Calculated properties

GeSi₇ (P4̄3m), temp. 600 K
functional: r2SCAN
median phonon mean free path for heat conduction: 140 nm
median phonon group velocity (heat-carrying modes): 4.0 km/s
median lifetime of heat-carrying phonons: 30 ps

PtW (Pmma)
functional: r2SCAN
ħω_p: 5.2 eV
rms Fermi velocity √⟨v_F²⟩: 0.52 ×10⁶ m/s
ω_log: 17 meV
ħω̄_2: 18 meV
Eliashberg function moment 2∫ω α²F(ω) dω: 110 meV²
median phonon energy weighted by α²F(ω)/ω: 17 meV

InSbSe₄ (P2/m)
functional: r2SCAN+rVV10
average volume per atom: 26 Å3/atom

Al₃RuSc₄ (P4/mmm)
functional: r2SCAN
average Sc vibrational frequency ωav: 212 cm⁻¹
average Ru vibrational frequency ωav: 149 cm⁻¹
average Al vibrational frequency ωav: 243 cm⁻¹

ZnSrBaP₂ (Cmc2₁)
functional: r2SCAN and r2SCAN+rVV10
maximum Pockels coefficient r_max: 2.00 pm/V
maximum n³r: 52.4 pm/V
max. EO figure of merit n³r/εr (εr parallel to the field): 2.82 pm/V

Nb₂Rb₃Br₉ (P6₃/mmc)
functional: r2SCAN+rVV10
remark: has imaginary modes
largest imaginary phonon frequency: -20 cm⁻¹
max. phonon frequency: 290 cm⁻¹

GaCoFeTi (F4̄3m)
functional: r2SCAN + spin-orbit coupling
remark: The undoped crystal's own electrons and holes change the coefficient by 10 μV/K or more up to 10¹⁹ per cm³ at 300 K, up to 10²⁰ at 600 K and up to 10²⁰ at 900 K, and the second set's often at heavier doping and lower temperature too. Those values hang on the gap, and on giving electrons and holes the same relaxation time. HSE06 gives these bands a gap of 1.01 eV
S (undoped, τ ∝ 1/DOS, 300 K): 148 μV/K
S (undoped, τ ∝ 1/DOS, 600 K): 108 μV/K
S (undoped, τ ∝ 1/DOS, 900 K): 86 μV/K

WYB₄ (Pbam), p-type transport
functional: HSE06 + spin-orbit coupling
highest power factor normalised by the relaxation time at room temperature: 13 ×10¹⁰ W/(m K² s)
highest power factor normalised by the relaxation time at 600 K: 26 ×10¹⁰ W/(m K² s)
highest power factor normalised by the relaxation time at 900 K: 39 ×10¹⁰ W/(m K² s)

Ir₄LaB₄ (P4₂/n)
functional: r2SCAN + spin-orbit coupling
remark: The undoped crystal's own electrons and holes change the coefficient by 10 μV/K or more up to 10²¹ per cm³ at 300 K, up to 10²¹ at 600 K and up to 10²¹ at 900 K, and the second set's often at heavier doping and lower temperature too. Those values, of which some even have their sign reversed, hang on the overlap, and on giving electrons and holes the same relaxation time. r2SCAN can close a real gap. HSE06 gives these bands no gap
ratio of electrical conductivity to relaxation time at room temperature without doping: 93 ×10¹⁸ per Ω m s
ratio of electrical conductivity to relaxation time at 600 K without doping: 91 ×10¹⁸ per Ω m s
ratio of electrical conductivity to relaxation time at 900 K without doping: 92 ×10¹⁸ per Ω m s

ScBaNaSi₂O₇ (P2₁/m), p-type transport
functional: r2SCAN + spin-orbit coupling
highest power factor normalised by the relaxation time at room temperature: 12 ×10¹⁰ W/(m K² s)
highest power factor normalised by the relaxation time at 600 K: 19 ×10¹⁰ W/(m K² s)
highest power factor normalised by the relaxation time at 900 K: 22 ×10¹⁰ W/(m K² s)

AlAuAg₂F₆ (C2/m)
functional: r2SCAN
average Ag vibrational frequency ωav: 97 cm⁻¹
average Au vibrational frequency ωav: 96 cm⁻¹
average Al vibrational frequency ωav: 443 cm⁻¹
average F vibrational frequency ωav: 307 cm⁻¹

VCaOS₂ (C2/m)
functional: r2SCAN
F_vib(50 K): 46 meV atom⁻¹
F_vib(100 K): 44 meV atom⁻¹
F_vib(200 K): 32 meV atom⁻¹
F_vib(298 K): 10 meV atom⁻¹
F_vib(600 K): -97 meV atom⁻¹
F_vib(1000 K): -297 meV atom⁻¹